Simulation summary

## Na3ZnMnO5 (No. 1)
GGA-PBEsol results
largest atomic moment: 1.35 μB
magnetisation: 0.00 T
lead of parallel spins over the best other order: -3 meV per magnetic atom

## Tl2Sn2S5 (No. 146)
r²SCAN results
magnetic moment: 0.00 μB/atom

## Y2Ni2Si (No. 71)
r²SCAN results
density: 6.04 g/cm³
cohesive energy: 5.09 eV/atom
states at Fermi level: 0.69 per eV per atom

## RbIO4 (I41/a)
r²SCAN+rVV10 results
formation energy: -0.80 eV/atom

## LiAl2Te3I (No. 8)
HSEsol results
computed least direct gap: 2.65 eV
density: 4.21 g/cm³
energy above competing phases: 13 meV/atom

## Ti2N (No. 162)
r²SCAN results
magnetic moment: 0.00 μB/atom

## LiAlTe2 (No. 33)
HSE results
formation energy: -0.86 eV/atom

## BaCaHgAs2 (No. 119)
r²SCAN+rVV10 results
formation energy: -1.01 eV/atom

## CeCoZn (No. 189)
GGA-PBE results
density: 8.18 g/cm³
cohesive energy: 3.77 eV/atom
states at Fermi level: 1.52 per eV per atom

## Li2ReO3 (No. 167)
r²SCAN+rVV10 results
density: 7.90 g/cm³
energy above competing phases: 116 meV/atom
cohesive energy: 5.18 eV/atom

## CaPdF6 (No. 148)
HSE results
computed band gap: 4.63 eV

## Hg2AuS2F (No. 4)
HSE results
computed band gap: 2.99 eV